According to DFT (PBEsol), Bi [I4_1/amd] has an enthalpy of formation of 0.03 eV atom⁻¹.

At the r2SCAN meta-GGA level, the (10-12) AlTi4C3 surface [P6_3/mmc] shows a work function Φ of 3.50 eV.

According to r2SCAN meta-GGA, Ga2Si [C2] has a magnetization M of 0.00 Bohr magnetons per atom.

According to r2SCAN meta-GGA, Mg3RhO6 [Ia-3] has a K0 of 147 GPa.